NbMoS4 (space group Cm, No. 8), 2D form, 1L / PBE+D3(BJ) / E_vac − EF 6.0 eV
3R-Nb2CS2, chlorine-on-sulfur substitution (Cl_S), on 1 of 14 sublattice sites / PET-OMat-S (machine-learned potential) (remark: doubtful: it includes the strain energy of another functional's geometry) / substitution energy E_sub -0.8 eV
Rb2BrI (space group P4/mmm, No. 123), sulfur-on-iodine substitution (S_I), on 1 of 8 sublattice sites / DFT (PBEsol) / substitution energy E_sub 2.8 eV
WMo2 (space group P-3m1), Cr substituting for W, 16.7% Cr / DFT (PBEsol) / DOS near EF (about ±0.4 eV) 0.607 states/eV per atom